- N interstitial at the Σ3 [1-10](111) symmetrical tilt boundary of bcc Mo, 30-site bicrystal (narrowest width 4.5 Å, GBs 14 Å apart) with one N per 0.17 nm² of GB, stretched normal to the GB plane at 0 K with the lateral cell vectors frozen: DFT-r2SCAN (remark: not checked against measurements; the boundary with N gave way in part first, so it may depend much on the loading steps) relative difference in ideal tensile strength (segregated minus clean boundary) -12.5 %
- Cd segregated to a substitutional site at the Σ5 (210)[001] STGB in fcc Al, 32-site bicrystal (narrowest width 4.0 Å, GBs 15 Å apart) with one Cd per 0.18 nm² of GB, stretched normal to the GB plane at 0 K with the lateral cell vectors frozen: DFT-r2SCAN (remark: not checked against measurements) relative difference in ideal tensile strength (segregated minus clean boundary) -26.1 %